Computed values

crystal, space group, system, method, remark, result
amorphous Al2O3 surface at a coverage of 7.2 OH per nm², -, "C atom (bonded to 3 H and B; C-B 1.61 Å) of intact adsorbed BMe3, θ = 0.90 nm⁻²", HSE06 ΔSCF on r2SCAN+rVV10 geometries, "not checked against measurements; one small patch, and a learned potential made the glass; the surface is metastable, as it has a lower form", core-level C 1s binding-energy shift (relative to C bonded to 3 H and B in gaseous BMe3) -1.79 eV
reaction MoO2(acac)2* → MoO2(acac)* + acac* on Mo(111), -, acac: acetylacetonate, harmonic transition-state theory on optB88-vdW//rev-vdW-DF2, "the same calculation in rev-vdW-DF2 missed its lab check on barriers; no saddle, as the path falls straight to the products", "log10 of the forward rate constant in s⁻¹ (200 °C) 11.3; log10 of the forward rate constant in s⁻¹ (300 °C) 11.6; log10 of the forward rate constant in s⁻¹ (400 °C) 11.8; log10 of the backward rate constant in s⁻¹ (300 °C, per site at unit coverages) 1.1; log10 of the reaction probability per collision from the gas (300 °C) 0.0"
otherwise H-terminated Si(001)-2×1, -, "band of the Ge-C stretch of CH3 bonded to Ge (one mode per cell) at the reacting site after the step SiH3CH3(g) → SiH3* + CH3* (at neighbouring atoms of two dimers in one row (bare Ge and bare Ge)), cell area 2.4 nm²", rev-vdW-DF2, not checked against measurements; the product may have lower forms, "infrared intensity (per cell, field normal to the surface) 2.2 km/mol"
reaction of In(CH3)3 with SiH4 to form In(SiH3)(CH3)2 and CH4 in the gas phase, -, -, transition-state theory with Eckart tunneling on PW6B95-D3(BJ)//ωB97X-D3(BJ), not checked against measurements, "log10 of the rate constant in cm³ molecule⁻¹ s⁻¹ (100 °C, high-pressure limit) -32.8; log10 of the rate constant in cm³ molecule⁻¹ s⁻¹ (200 °C, high-pressure limit) -28.8; log10 of the rate constant in cm³ molecule⁻¹ s⁻¹ (300 °C, high-pressure limit) -26.0; log10 of the rate constant in cm³ molecule⁻¹ s⁻¹ (400 °C, high-pressure limit) -24.0"
gaseous Ta(OMe)4, -, name: tetramethoxotantalum, binary-encounter-Bethe (BEB) theory on Hartree-Fock orbitals with an ωB97M-V threshold, not checked against measurements; Hartree-Fock's electronic state may differ from DFT's, peak total electron-impact ionization cross section 21.3 Å²; electron energy at the peak of the ionization cross section 84 eV
AlIr, "Pm-3m, No. 221", "free-standing 1.82 nm thick (111) film, atomic layers: 21, termination: Al on both faces", RPBE on rescaled r2SCAN geometries, not checked against measurements, "excess energy over the bulk crystal (0 K, surplus atoms referred to Al metal) 0.107 eV/atom; excess energy per nominal surface area (0 K, surplus atoms referred to Al metal) 1.13 J/m²"
Au, "Fm-3m, No. 225", "free-standing 1.04 nm diameter [110] nanowire, 14 atoms in one repeat length", RPBE on rescaled r2SCAN geometries, -, density of states at the Fermi level 0.365 states/(eV atom)
amorphous Si3N4 with 4.3 NH2 and 4.3 NH per nm², -, "etch step (*N)3SiF + HCl(g) → (*N)2SiClF + *NH (HCl breaking the Si-N back bond), at the Si that starts bonded to F at 1.61, N at 1.74, N at 1.74 and N at 1.75 Å, whose 1.74 Å bond breaks, 1.16 nm² cell", HSE06-D3(BJ)//r2SCAN+rVV10, "its edge-sharing tetrahedra may be unusually reactive; one patch of a glass that a learned potential made; one site of one small amorphous model; the surface is metastable, as it has a lower form", computed gap of the thin slab with its surface states (with the products adsorbed) 4.69 eV
baddeleyite-type HfO2, -, "Os-on-Hf substitution (Os_Hf), μ_tot(q = +2) = 2 μB, μ_tot(q = +1) = 3 μB", hybrid DFT (HSE06), "a lower electronic state was found; the carrier changes its orbital on the way; from an extrapolated curve; such barriers missed their lab check, and real ones can be far lower", classical capture barrier from the configuration-coordinate curves (electron capture at charge +2) 2.01 eV
"t-Hf0.5Zr0.5O2 (110) slab in vacuum (P42/nmc, 6 cation layers)", -, "Miller indices referred to a 3.6 × 3.6 × 5.2 Å cell, alternating Hf and Zr planes, 2 NH3 adsorbed per 26 Å² cell on each surface", r2SCAN+rVV10, not checked against measurements; it may have no barrier to the lower form; only metastable, "mean bond length in cation layer 1 (counted from the surface, mean of both faces) 2.172 Å; mean bond length in cation layer 2 (counted from the surface, mean of both faces) 2.144 Å; mean bond length in cation layer 3 (counted from the surface, mean of both faces) 2.152 Å"
adsorbed WF6 on unpassivated Ge(100) with a p(2×2) buckled-dimer reconstruction, -, associative (non-dissociative) adsorption at 0.78 nm⁻², RPBE-D3//r2SCAN+rVV10, "the same calculation in r2SCAN+rVV10 missed its lab check; partly dissociated, with a bond stretched by over 18%", adsorption energy (negative if bound) -0.16 eV
centrosymmetric orthorhombic HfO2 (space group Pbcn) with 6.25% of the cations replaced by Sn and 3.12% of the O sites left vacant without charge compensation, -, "cell and ions relaxed to zero stress, single Hf30Sn2O62 SQS cell", r2SCAN+rVV10, -, volume per cation site 36.27 Å³
α-PbO2-type TiO2 with 1 Al and 1 P both substituting for Ti per 8 formula units, -, "lowest-energy configuration found, zero stress", DFT-PBEsol, the same calculation in r2SCAN+rVV10 missed its lab check; these methods wrongly put other TiO2 phases below rutile; the α-PbO2-type cell's phonons weren't tested, energy relative to the rutile phase -29.9 meV per formula unit
"low-k OSG hydrolysis in water with H3PO4 assisting (cluster Si(OSiH3)(CH3)2-OSiH3, Si-O bond broken)", -, "1 M etchant, 3 more waters treated explicitly, associative channel, distinct from the lowest-lying path found", PBE0-D3(BJ)/SMD//B3LYP-D4, this method missed its lab check, Gibbs energy barrier at 25 °C (largest rise from the reactants or any minimum reached first) 112.2 kJ/mol
free-standing (100) slab of nonpolar orthorhombic (Pbcn) ZrO2 with 6 cation layers, -, "Miller indices referred to a 5.0 × 5.6 × 5.2 Å cell, clean surface", r2SCAN+rVV10, not checked against measurements; the Pbcn crystal isn't quite a minimum; it may have no barrier to the lower form; only metastable; the k-mesh can miss a band edge, ionisation energy (face with the higher vacuum level) 7.06 eV; ionisation energy (face with the lower vacuum level) 7.03 eV; electron affinity (face with the higher vacuum level) 3.44 eV; electron affinity (face with the lower vacuum level) 3.41 eV; computed band gap (counting any surface states) 3.62 eV
Mo(NH2)F6 adsorbed on the Mo/N-terminated (001) surface of β-Mo2N, -, -, r2SCAN+rVV10//rev-vdW-DF2, the same calculation in rev-vdW-DF2 missed its lab check; may include the slab's own magnetism, "formation energy (against Mo(s), HF(g), NH3(g) and H2(g)) -7.06 eV"